First-principles data

Formula  Symmetry  System  Functional  Remark  Result
an adatom of Au on free-standing monolayer GeS (puckered)  -  -  rev-vdW-DF2  such values missed their lab check  charge-state transition level (0/+) referenced to the VBM 0.51 eV; donor ionization energy (0/+) 1.15 eV; (+1/0) charge transition level relative to the vacuum level -4.65 eV
Ti_Mo + H adatom pair in a suspended 2H-MoS2 monolayer  -  -  DFT-HSE06  the same atoms are lower as another defect; a charge is only barely stable; such values missed their lab check  charge-state transition level (0/+) referenced to the VBM 0.00 eV; donor ionization energy (0/+) 2.22 eV; (+1/0) charge transition level relative to the vacuum level -6.38 eV
silicon  -  substitutional Be dopant, M_tot = 1 μ_B at q = -1, M_tot = 0 μ_B at q = -2  DFT-HSE06  -  charge-state transition level (2−/−) referenced to the VBM 0.40 eV; charge-state transition level (2−/−) under the CBM 0.74 eV
monoclinic IGZO  P2/m  O monovacancy next to O-site N, cation-ordered cell, pair of O sites: 2 Ga + 2 Zn neighbours, average bond length 1.99 Å, and 2 Ga + 2 Zn neighbours, average bond length 2.03 Å, M = 1 μB at charge 0, M = 0 μB at charge -1  HISS  one charge is never the lowest (negative U); this method missed its lab check  acceptor ionization energy (−/0) 3.50 eV; charge-state transition level (−/0) under the CBM 0.54 eV
monoclinic gallium oxide  -  Ga-site Sr, 4i Wyckoff site, 6 O neighbours, mean distance 2.00 Å  DD-RSH-CAM  a lower state may be missing; the carriers may be the host's own; a charge may not be stable; the host's gap may be too wide; this method missed its lab check  charge-state transition level (0/+) referenced to the VBM 1.25 eV; donor ionization energy (0/+) 4.49 eV
orthorhombic ordered Hf0.5Zr0.5O2  Cmmm  Hf-site Gd  DD-RSH-CAM  a lower state may be missing; this method missed its lab check; 4f levels left out  acceptor ionization energy (−/0) 1.34 eV; charge-state transition level (−/0) under the CBM 5.11 eV
4H-SiC  P63mc  interstitial Co, net spin 2 μB at charge +1 and 1 μB at charge 0, in a metastable form at charge +1  HISS  one charge is never the lowest (negative U); this method missed its lab check  charge-state transition level (0/+) referenced to the VBM 1.96 eV; donor ionization energy (0/+) 1.72 eV
gallium nitride  -  Ga monovacancy next to Ga-site B, net magnetization 3 μB (q = 0), 2 μB (q = -1), metastable geometry for q = -1  DFT-HSE06  the spin is unsure  acceptor ionization energy (−/0) 1.45 eV; charge-state transition level (−/0) under the CBM 1.76 eV
monoclinic As2Se3  P21/c  H on Se's site, on the 4e site with 2 As neighbours at a mean 2.41 Å  G₀W₀@r2SCAN + r2SCAN+rVV10 relaxation energies  a charge may not be stable; not converged with the cell's size; not checked against measurements  acceptor ionization energy (−/0) 1.14 eV
monoclinic HfO2  P21/c  C on O's site next to Ti on Hf's site, in its lowest form at each charge  DFT-HSE06  its two charges lie on unlike sites or axes; not checked against measurements  charge-state transition level (2+/4+) referenced to the VBM 2.32 eV
aluminum antimonide  -  interstitial H atom  r2SCAN+rVV10 with HSE06 band edges  spin-orbit coupling matters here, and is left out  charge-state transition level (−/+) referenced to the VBM 0.66 eV; charge-state transition level (−/+) under the CBM 1.10 eV
interstitial Co in porous organosilicate glass (SiCOH) (methyl:Si ratio 2:3)  -  energetically preferred site of each cell, arithmetic mean over cells  DD-PBE0 on r2SCAN geometries  not checked against measurements; the glass is a bond-switching model  charge-state transition level (+/2+) referenced to the VBM 4.91 eV
indium antimonide  -  interstitial Na atom  DD-RSH-CAM + a hydrogenic model with r2SCAN's band mass  an unsure finite-size correction; a lower state may be missing; spin-orbit coupling matters here, and is left out; this method missed its lab check  charge-state transition level (0/+) referenced to the VBM 0.44 eV; donor ionization energy (0/+) 0.00 eV
alpha-alumina  -  interstitial Cu atom next to O-site N, energetically preferred configuration in each charge state  DFT-r2SCAN  not checked against measurements  charge-state transition level (0/+) referenced to the VBM 3.17 eV; pressure coefficient of the (+1/0) transition level relative to the valence band maximum 4 meV/GPa; d[EC − ε(+1/0)]/dP 46 meV/GPa
zinc-blende boron phosphide  F-43m  P-site H  DFT-HSE06  a charge may not be stable  charge-state transition level (+/2+) referenced to the VBM 0.03 eV; charge-state transition level (+/2+) under the CBM 1.93 eV
gallium arsenide  -  interstitial B atom  G₀W₀@r2SCAN + r2SCAN relaxation energies  a lower state may be missing; spin-orbit coupling matters here, and is left out; a charge may not be stable; not converged with the cell's size; not checked against measurements  charge-state transition level (0/+) referenced to the VBM 1.08 eV; acceptor ionization energy (−/0) 1.06 eV
indium nitride  -  interstitial H atom  DD-RSH-CAM + a hydrogenic model with r2SCAN's band mass  an unsure finite-size correction; this method missed its lab check  charge-state transition level (0/+) referenced to the VBM 0.68 eV; donor ionization energy (0/+) 0.00 eV
free-standing puckered SnSe ML with Sn at one Se site  -  -  rev-vdW-DF2  one charge is never the lowest in HSE06 (negative U); such values missed their lab check  charge-state transition level (0/+) referenced to the VBM 0.13 eV; donor ionization energy (0/+) 0.88 eV; (+1/0) charge transition level relative to the vacuum level -4.40 eV
cassiterite (tin dioxide)  -  interstitial Al atom  DD-RSH-CAM + a hydrogenic model with r2SCAN's band mass  a lower state may be missing; the host's gap may be too wide; this method missed its lab check  charge-state transition level (2+/3+) referenced to the VBM 3.92 eV; charge-state transition level (2+/3+) under the CBM 0.22 eV; charge-state transition level (+/2+) referenced to the VBM 4.04 eV; charge-state transition level (+/2+) under the CBM 0.10 eV; charge-state transition level (0/+) referenced to the VBM 4.12 eV; donor ionization energy (0/+) 0.03 eV
aluminum nitride  -  N-site O next to Al-site Ga, energetically preferred configuration in each charge state  DD-r2SCAN  not checked against measurements  charge-state transition level (−/+) referenced to the VBM 5.17 eV; pressure coefficient of the (+1/-1) transition level relative to the valence band maximum 17 meV/GPa; d[EC − ε(+1/-1)]/dP 27 meV/GPa
cubic ceria  -  Ce-site Si  r2SCAN with HSE06 band edges  r2SCAN misplaces the host's 4f levels; the host's gap may be too narrow; the carriers probably lie mostly on the host's atoms  charge-state transition level (3+/4+) referenced to the VBM 0.43 eV; charge-state transition level (3+/4+) under the CBM 3.19 eV; charge-state transition level (0/3+) referenced to the VBM 1.24 eV; charge-state transition level (0/3+) under the CBM 2.38 eV
α-silicon nitride  P31c  Si-site Be, Wyckoff position 6c, coordinated by 4 N at an average distance of 1.73 Å  DFT-HSE06  the host's gap may be too narrow  acceptor ionization energy (−/0) 0.77 eV; charge-state transition level (−/0) under the CBM 5.37 eV; charge-state transition level (2−/−) referenced to the VBM 1.63 eV; charge-state transition level (2−/−) under the CBM 4.50 eV
Al_Mo defect in a free-standing 2H-MoSe2 monolayer  -  -  dielectric-dependent range-separated hybrid r2SCAN  such values missed their lab check  charge-state transition level (2−/−) referenced to the VBM 2.17 eV; charge-state transition level (2−/−) under the CBM 0.27 eV; (-1/-2) charge transition level relative to the vacuum level -3.82 eV
Bi_W defect in a free-standing 2H-WS2 monolayer  -  -  r2SCAN+rVV10 with spin–orbit coupling  such values missed their lab check  charge-state transition level (2−/−) referenced to the VBM 2.10 eV; charge-state transition level (2−/−) under the CBM -0.39 eV; (-1/-2) charge transition level relative to the vacuum level -3.62 eV
cubic scandium oxide  -  interstitial Al atom  r2SCAN with HSE06 band edges  a lower state may be missing; the host's gap may be too narrow; the carriers probably lie mostly on the host's atoms  charge-state transition level (0/+) referenced to the VBM 4.55 eV; donor ionization energy (0/+) 1.14 eV
free-standing puckered SnS ML with Cl at one S site  -  -  r2SCAN+rVV10 with spin–orbit coupling  such values missed their lab check  charge-state transition level (−/+) referenced to the VBM 1.56 eV; charge-state transition level (−/+) under the CBM 0.23 eV; (+1/-1) charge transition level relative to the vacuum level -3.40 eV
I adsorbed on free-standing single-layer 2H-WSe2  -  -  r2SCAN+rVV10  such values missed their lab check  charge-state transition level (0/+) referenced to the VBM -0.37 eV; donor ionization energy (0/+) 2.07 eV; (+1/0) charge transition level relative to the vacuum level -5.71 eV; acceptor ionization energy (−/0) 0.90 eV; charge-state transition level (−/0) under the CBM 0.81 eV; (0/-1) charge transition level relative to the vacuum level -4.45 eV
luzonite-type Ga0.75Al0.25As  -  Al-site Zn, alloy with ordered site occupancies  r2SCAN with HSE06 band edges + a hydrogenic model with r2SCAN's band mass  this method missed its lab check  acceptor ionization energy (−/0) 0.04 eV; charge-state transition level (−/0) under the CBM 1.63 eV
sinoite (disilicon dinitride oxide)  -  Si-site Rh  r2SCAN with HSE06 band edges  less sure for a partly filled d or f shell; an unsure finite-size correction; the host's gap may be too narrow  charge-state transition level (3−/2−) referenced to the VBM 5.08 eV; charge-state transition level (3−/2−) under the CBM 1.53 eV; charge-state transition level (4−/3−) referenced to the VBM 6.00 eV; charge-state transition level (4−/3−) under the CBM 0.62 eV
Cl on an outer site of N in free-standing monolayer MoSi2N4  -  -  r2SCAN+rVV10  an unsure charge correction; such values missed their lab check  charge-state transition level (0/2+) referenced to the VBM -0.46 eV; charge-state transition level (0/2+) under the CBM 2.36 eV; (+2/0) charge transition level relative to the vacuum level -5.93 eV; charge-state transition level (2−/−) referenced to the VBM 2.39 eV; charge-state transition level (2−/−) under the CBM -0.48 eV; (-1/-2) charge transition level relative to the vacuum level -3.09 eV
Si2CN4  Aea2  B on N's site, on the 8b site with 1 C neighbours at a mean 1.21 Å  DFT-HSE06  the carriers may be the host's own; a charge may not be stable; the host's gap may be too narrow  charge-state transition level (2−/−) referenced to the VBM 4.64 eV; charge-state transition level (2−/−) under the CBM 1.17 eV
monoclinic ZrO2  P21/c  Re on Zr's site, in its lowest form at each charge  DFT-HSE06  not checked against measurements  charge-state transition level (+/2+) referenced to the VBM 2.01 eV; pressure coefficient of the (+2/+1) transition level relative to the valence band maximum -4 meV/GPa; d[EC − ε(+2/+1)]/dP 0 meV/GPa